{"compound": "RhCl(CO)2* → Rh(CO)2* + Cl* on Rh(211) already carrying 7.5 × 10¹⁴ NH/cm²", "system": "lateral cell area: 1.07 nm²", "method": "rev-vdW-DF2", "remark": "this method missed its lab check on clean surfaces' barriers; the layer rearranges into a higher form than its reference, and a lower one may exist; an adsorbed state may be short-lived", "activation barrier from the adsorbed reactant [eV]": 0.01}